Calculated properties

FeAu3 (Pm-3m) by PET-OMat-S (machine-learned potential) (remark: not the ground state) => G<sub>Hill</sub> 12.01 GPa, E<sub>Hill</sub> 34.96 GPa, elastic tensor component C<sub>11</sub> 138.1 GPa, elastic tensor component C<sub>12</sub> 127.8 GPa, elastic tensor component C<sub>44</sub> 20.90 GPa, isotropic Poisson ratio (VRH) 0.456
K<sub>2</sub>CdZnSb<sub>2</sub> (P-6m2) by r²SCAN => G<sub>Hill</sub> 17.87 GPa, E<sub>Hill</sub> 43.57 GPa, elastic tensor component C<sub>11</sub> 82.23 GPa, elastic tensor component C<sub>12</sub> 28.69 GPa, elastic tensor component C<sub>13</sub> 7.74 GPa
B2 NiMn (Pm-3m) by PET-OMat-S (machine-learned potential) => G<sub>Hill</sub> 49.12 GPa, E<sub>Hill</sub> 133.8 GPa, elastic tensor component C<sub>11</sub> 184.2 GPa, elastic tensor component C<sub>12</sub> 149.9 GPa, elastic tensor component C<sub>13</sub> 151.7 GPa, elastic tensor component C<sub>33</sub> 182.8 GPa
spinel MgRh2O4 (Fd-3m) by PBE => G<sub>Hill</sub> 49.01 GPa, E<sub>Hill</sub> 133.8 GPa, elastic tensor component C<sub>11</sub> 211.8 GPa, elastic tensor component C<sub>12</sub> 141.2 GPa, elastic tensor component C<sub>44</sub> 61.11 GPa
CrMnPSb (P3m1) by PET-OMat-S (machine-learned potential) => G<sub>Hill</sub> 38.62 GPa, E<sub>Hill</sub> 94.18 GPa, elastic tensor component C<sub>11</sub> 76.61 GPa, elastic tensor component C<sub>12</sub> 28.12 GPa, elastic tensor component C<sub>13</sub> 55.98 GPa, elastic tensor component C<sub>33</sub> 104.8 GPa
TiPt<sub>2</sub>NiSi<sub>4</sub> (Pm) by PET-OMat-S (machine-learned potential) => G<sub>Hill</sub> 50.18 GPa, E<sub>Hill</sub> 135.5 GPa
BaPI (Cc) by SevenNet-l3i5 (machine-learned potential) => G<sub>Hill</sub> 8.55 GPa, E<sub>Hill</sub> 23.16 GPa
Y<sub>4</sub>Bi<sub>2</sub>NbSbSe<sub>14</sub> (C2/m) by SevenNet-0 (machine-learned potential) => G<sub>Hill</sub> 13.25 GPa, E<sub>Hill</sub> 36.58 GPa
ZrTaCl6 (Fm-3m) by SevenNet-0 (machine-learned potential) => G<sub>Hill</sub> 19.71 GPa, E<sub>Hill</sub> 49.61 GPa, elastic tensor component C<sub>11</sub> 97.11 GPa, elastic tensor component C<sub>12</sub> 2.75 GPa, elastic tensor component C<sub>44</sub> 9.97 GPa, isotropic Poisson ratio (VRH) 0.258
LuGa<sub>3</sub>O<sub>6</sub> (Cm) by SevenNet-0 (machine-learned potential) => G<sub>Hill</sub> 52.46 GPa, E<sub>Hill</sub> 139.9 GPa, isotropic Poisson ratio (VRH) 0.334, longitudinal wave speed c<sub>L</sub> in a polycrystal 5.639 km s⁻¹, v<sub>t</sub> (polycrystal) 2.817 km s⁻¹, elastic Debye temperature θ<sub>D</sub> 410.3 K
ordered MnSe<sub>0.75</sub>Te<sub>0.25</sub> (Pmm2) by MACE-MPA-0 (machine-learned potential) => G<sub>Hill</sub> 24.37 GPa, E<sub>Hill</sub> 62.74 GPa
B1 indium nitride by PBEsol => G<sub>Hill</sub> 105.8 GPa, E<sub>Hill</sub> 265.9 GPa, elastic tensor component C<sub>11</sub> 292.0 GPa, elastic tensor component C<sub>12</sub> 126.6 GPa, elastic tensor component C<sub>44</sub> 124.8 GPa, isotropic Poisson ratio (VRH) 0.256